Simulation summary

barium titanium oxide (Amm2), (001)-plane biaxial strain: +1.5%, cell clamped out of plane; rigid-ion Morse (force field) (remark: doubtful); strain energy 6.905 meV atom⁻¹; average of the two in-plane principal stresses (tension taken as positive) 5.535 GPa